First-principles data

Q: What does PBE give for LiSrAl (space group P-6m2)?
A: The ΔHf is -0.04 eV per atom.

Task: estimate the r2SCAN+rVV10 result for TiPtZn2 (space group F-43m).
Answer: ΔHf -0.60 eV per atom

Task: estimate the r²SCAN result for TiTc3 (space group Fm-3m).
Answer: ΔHf -0.26 eV per atom

Task: estimate the HSE06 result for AgBiTe2 (silver bismuth telluride) (space group R-3m).
Answer: ΔHf -0.20 eV per atom

Q: What does r2SCAN+rVV10 give for BiSbCl4 (space group P21)?
A: The ΔHf is -0.94 eV per atom.

Q: What does r²SCAN give for CrB-type YGe (space group Cmcm)?
A: The ΔHf is -0.98 eV per atom.

When LiNO2 (phase not stated) is measured, the formation enthalpy is -372.4 kJ/mol (298 K).
Task: estimate the r²SCAN result for LiNO2 (space group Imm2).
Answer: ΔHf -0.94 eV per atom

Q: What does r²SCAN give for Zr3Re3Si2P (space group P-62m)?
A: The ΔHf is -0.87 eV per atom.